We ran r²SCAN on an O atom (bonded to 3 Ga; 2.70 Å from the defect) at an O vacancy (charge 0; the missing O was bonded to 3 Ga; nearest metals Ga at 1.1 Å, Ga at 1.7 Å, Ga at 2.6 Å, Ga at 3.1 Å and Ga at 3.5 Å) in non-crystalline Ga2O3 (remark: not checked against measurements; a learned potential made the glass; with the core hole its sign may differ) and found that its initial-state chemical shift of the O 1s binding energy from its mean in the defect-free film is 0.24 eV and its O 1s binding energy shift without final-state effects, relative to the same atom in the absence of the defect is 0.11 eV.